formula  space group  system  functional  B0 [GPa]
intermetallic MnRu5Ga4  P4/mmm  on the lattice of MnCo5Ga4  DFT (r2SCAN)  414
intermetallic NbRu2Ni  P4/mmm  -  SevenNet-0 (machine-learned potential)  230
Ga5InTe3Se3  Cm  -  PET-OMat-S+D3(BJ) (machine-learned potential)  25
V4C2SnGe  P-6m2  -  DFT (r2SCAN)  173
TaV2Mo2Si10  I4/mmm  -  MACE-MPA-0 (machine-learned potential)  224
Cu4Ag2Al9  C2/m  -  EAM (force field)  109
Cs2CuAuCl6  I4/mmm  -  MACE-MPA-0 (machine-learned potential)  14
ordered NaBr0.5I0.5  R-3m  -  SevenNet-l3i5 (machine-learned potential)  17